Computed values

Hf3TaWSi3N (No. 162) / DFT (PBEsol) / shear modulus: 137 GPa / Young's modulus: 339 GPa
LiYSi (001) surface (No. 129), slab: large / RPBE / adsorption energy of H by RPBE: 0.03 eV / adsorption energy of CO by RPBE: -0.79 eV / adsorption energy of H less that of CO by RPBE: 0.81 eV
Mo2Au2CO2 (0001) surface (No. 166) / r2SCAN meta-GGA / surface energy: 0.08 J/m2
AuAs2 (No. 60) / r2SCAN meta-GGA / shear modulus: 25 GPa / Young's modulus: 64 GPa
NiRh8 (No. 139) / r2SCAN meta-GGA / volume: 13.4 Å³/atom
LiPtRhO4 (No. 11) / r2SCAN meta-GGA / net magnetic moment: 0.00 μB/atom
Ba6Pb7HgSe14 (No. 148) / r2SCAN+rVV10 / net magnetic moment: 0.00 μB/atom
Na2ScInS4 (20-1) surface (No. 10) / r2SCAN+rVV10 / surface energy: 0.72 J/m2